## bare TiN(100), reaction [CH3O]* + Mo(cht)(CO)3 → [CH3O]Mo(cht)(CO)2* + CO (Mo(cht)(CO)3 = tricarbonyl(cycloheptatriene)molybdenum) at a full inhibitor layer of trimethoxy(propyl)silane (bound by Si(nPr)(OMe)3 → SiC5H13O2* + CH3O*; 1.7 per nm²), 1.78 nm² cell, gas at 10 Pa
transition-state theory on rev-vdW-DF2//r2SCAN+rVV10 results
remark: not checked against measurements; a spectator ligand has slipped on or left its metal; an unconfirmed saddle; with estimated vibrations
log10 of the rate constant of the reaction from the adsorbed state in s⁻¹ (250 °C): -5.5

## methylated amorphous SiO2 (a model of SiOCH), with 2.8 Si-CH3 and 1.4 OH per nm², carrying the product of O-H* + Mo(cht)(CO)3 → O-Mo(CO)3(cht·H)*, reaction Mo(CO)3(cht·H)* + H2 → MoH(CO)3(cht·H)* + H* (with that H on an atom that held the fragment), 1.45 nm² periodic slab, gas held at 10 Pa
transition-state theory on ωB97M-V//r2SCAN+rVV10 results
remark: not checked against measurements; a higher saddle may lie on the way; one patch of a glass that a learned potential made; the precursor's own reaction is doubtful; the slab may have a lower form; with estimated vibrations
log10 of the rate constant of the reaction from the adsorbed state in s⁻¹ (250 °C): -2.1

## amorphous Al$_{2}$O$_{3}$ surface with an OH density of 7.2 nm⁻², reaction C10H23Si* + H2 → C10H24Si + H* at a full inhibitor layer of (dimethylamino)dimethyl(octyl)silane (bound by SiMe2(nOct)(NMe2) + H* → SiC10H23* + C2H7N; 2.7 per nm²), 1.11 nm² periodic slab, gas held at 10 Pa
transition-state theory on optB88-vdW//r2SCAN+rVV10 results
remark: r2SCAN+rVV10 missed its lab check on layers' densities and losses; a lower path may exist; crowded by its periodic images; includes a surface proton's move; one patch of a glass that a learned potential made; other bonds change too; the slab has a lower form; with estimated vibrations
log10 of the rate constant of the reaction from the adsorbed state in s⁻¹ (250 °C): -11.8

## clean Ru(0001) surface, reaction [C8H20NSi]* + HfCp(NMe2)3 → NMe2* + [C8H20NSi]Hf(C5H5)(NMe2)2* (HfCp(NMe2)3 = (cyclopentadienyl)tris(dimethylamido)hafnium) at a full inhibitor layer of butyl(dimethylamino)dimethylsilane (bound by SiMe2(nBu)(NMe2) → SiC8H20N* + ½ H2; 1.9 per nm²), 1.57 nm² periodic slab, gas held at 10 Pa
transition-state theory on rev-vdW-DF2//r2SCAN+rVV10 results
remark: not checked against measurements; from a constrained structure, not a true saddle; with estimated vibrations
log10 of the rate constant of the reaction from the adsorbed state in s⁻¹ (250 °C): -19.3

## hydroxylated monoclinic HfO$_{2}$($\bar{1}$11) slab with a terminal OH density of 2.3 nm⁻² and a bridging OH density of 2.3 nm⁻², reaction O-H* + HfCl4 → O-HfCl3* + HCl at a full inhibitor layer of (dimethylamino)trimethylsilane (bound by SiMe3(NMe2) + H* → SiC3H9* + C2H7N; 3.1 per nm²), 1.31 nm² periodic slab, gas held at 10 Pa
transition-state theory on HSE06-D3(BJ)//r2SCAN+rVV10 results
remark: not checked against measurements; a higher saddle may lie on the way; an unconfirmed saddle; with estimated vibrations
log10 of the rate constant of the reaction from the adsorbed state in s⁻¹ (250 °C): -15.4

## bare W(110), reaction [C2H5O]* + HfCl4 → Cl* + [C2H5O]HfCl3 at a full inhibitor layer of (3-aminopropyl)triethoxysilane (bound by APTES → SiC7H18NO2* + C2H5O*; 1.3 per nm²), 1.48 nm² cell, gas at 10 Pa
transition-state theory on optB88-vdW//r2SCAN+rVV10 results
remark: not checked against measurements; the reference layer relaxed to a lower form; with estimated vibrations
log10 of the rate constant of the reaction from the adsorbed state in s⁻¹ (250 °C): 1.9

## amorphous Si$_{3}$N$_{4}$ surface with 4.3 F atoms and 4.3 NH groups per nm², reaction Ru(EtCp)2 → Ru(EtCp)* + EtCp* (opening one of the surface's Si-N bonds; Ru(EtCp)2 = bis(ethylcyclopentadienyl)ruthenium), 1.16 nm² periodic slab, gas held at 10 Pa
transition-state theory on ωB97M-V//r2SCAN+rVV10 results
remark: r2SCAN+rVV10 missed its lab check on sticking probabilities; crowded by its periodic images; its edge-sharing tetrahedra may be unusually reactive; one patch of a glass that a learned potential made; the slab has a lower form; with estimated vibrations
log10 of the rate constant of the reaction from the adsorbed state in s⁻¹ (250 °C): -16.7

## amorphous MoO3 with 4.1 OH per nm² (a model of molybdenum's native oxide), carrying the product of Ru(chd)(CO)3 → Ru(chd)(CO)2* + CO, reaction Ru(chd)(CO)2* + H2 → Ru(chd)(CO)(H2)* + CO, 1.46 nm² periodic slab, gas held at 10 Pa
transition-state theory on HSE06-D3(BJ)//r2SCAN+rVV10 results
remark: not checked against measurements; an approximate top, which may be no true saddle; its electronic state is in doubt; one patch of a glass that a learned potential made; the precursor's own reaction is doubtful; with estimated vibrations
log10 of the rate constant of the reaction from the adsorbed state in s⁻¹ (250 °C): -2.0

## clean Cu(111) surface, reaction Ru(PhEt)(Et-chd) → Ru(PhEt)* + Et-chd* (Ru(PhEt)(Et-chd) = (1-ethyl-1,4-cyclohexadiene)(ethylbenzene)ruthenium) at a full inhibitor layer of acetylacetone (enol) (bound by Hacac → C5H7O2* + ½ H2; 2.7 per nm²), less one molecule per cell,, 1.48 nm² periodic slab, gas held at 10 Pa
transition-state theory on optB88-vdW//r2SCAN+rVV10 results
remark: not checked against measurements; from a constrained structure, not a true saddle; the inhibitors move aside, over an unknown barrier; the top may be a constrained point on the way into the layer; with estimated vibrations
log10 of the rate constant of the reaction from the adsorbed state in s⁻¹ (250 °C): 3.6

## rutile SnO$_{2}$(110) with 4.7 nm⁻² terminal OH and 4.7 nm⁻² bridging OH, reaction O-[C3H9Si]* + MoO2Cl2 → O-MoOCl2(O[C3H9Si])* at a full inhibitor layer of (dimethylamino)trimethylsilane (bound by SiMe3(NMe2) + H* → SiC3H9* + C2H7N; 2.3 per nm²), less one molecule per cell,, 1.29 nm² periodic slab, gas held at 10 Pa
transition-state theory on optB88-vdW//r2SCAN+rVV10 results
remark: not checked against measurements; a structure isn't fully relaxed; from a constrained structure, not a true saddle; sensitive to the slab's thickness; with estimated vibrations
log10 of the rate constant of the reaction from the adsorbed state in s⁻¹ (400 °C): -0.3

## bare Pt(111), reaction MoO2(acac)2 → MoO2(acac)* + acac* (MoO2(acac)2 = bis(acetylacetonato)dioxomolybdenum), 1.67 nm² cell, gas at 10 Pa
transition-state theory on rev-vdW-DF2//r2SCAN+rVV10 results
remark: this method missed its lab check on sticking probabilities; a lower path may exist; a structure isn't fully relaxed; the saddle covers only part of the step; with estimated vibrations
log10 of the rate constant of the reaction from the adsorbed state in s⁻¹ (250 °C): 1.6

## model ruthenium native oxide, disordered RuO$_{2}$ on Ru(0001), OH density 3.8 per nm², reaction [C5H7O2]* + Ru(tmm)(CO)3 → [C5H7O2]Ru(tmm)(CO)2* + CO (Ru(tmm)(CO)3 = tricarbonyl(trimethylenemethane)ruthenium) at a full inhibitor layer of acetylacetone (enol) (bound by Hacac + OH* → C5H7O2* + H2O; 2.5 per nm²), less one molecule per cell,, 1.57 nm² periodic slab, gas held at 10 Pa
transition-state theory on optB88-vdW//r2SCAN+rVV10 results
remark: not checked against measurements; a structure isn't fully relaxed; an upper limit; from a constrained structure, not a true saddle; its electronic state is in doubt; one patch of a glass that a learned potential made; the true top may be higher; with estimated vibrations
log10 of the rate constant of the reaction from the adsorbed state in s⁻¹ (250 °C): -12.8

## wurtzite CoO(0001) with 5.7 bridging OH per nm² (a model of cobalt's native oxide), reaction O-H* + Ru(EtCp)2 → O-Ru(EtCp)* + EtCpH (Ru(EtCp)2 = bis(ethylcyclopentadienyl)ruthenium) at a full inhibitor layer of (dimethylamino)trimethylsilane (bound by SiMe3(NMe2) + H* → SiC3H9* + C2H7N; 2.8 per nm²), less one molecule per cell,, 1.40 nm² cell, gas at 10 Pa
transition-state theory on HSE06-D3(BJ)//r2SCAN+rVV10 results
remark: not checked against measurements; with estimated vibrations
log10 of the rate constant of the reaction from the adsorbed state in s⁻¹ (250 °C): -14.7

## uncovered cubic TaN(100) in a distorted form, reaction [C5H4N]* + MoCl5 → Cl* + [C5H4N]MoCl4* at a full inhibitor layer of pyridine (bound by pyridine → C5H4N* + ½ H2; 5.2 per nm²), 1.54 nm² periodic slab, gas held at 10 Pa
transition-state theory on optB88-vdW//r2SCAN+rVV10 results
remark: not checked against measurements; a structure isn't fully relaxed; each molecule is taken to wait as the bound ion; from a constrained structure, not a true saddle; the adsorbed precursor is ionized, so this holds only at about one per cell; the ideal slab's distortion is peculiar to this cell; the reference layer relaxed to a lower form; with estimated vibrations
log10 of the rate constant of the reaction from the adsorbed state in s⁻¹ (400 °C): -28.5